{"formula": "clean Mo(110)", "case": "MoO2Br2 adsorbed on a full inhibitor layer of acetylacetone (enol) (bound by Hacac → C5H7O2* + ½ H2; 3.3 per nm²), less one molecule per cell,, 1.54 nm² periodic slab model", "xc": "r2SCAN+rVV10", "shortest Mo(molecule)–Mo(surface) distance [Å]": 2.52}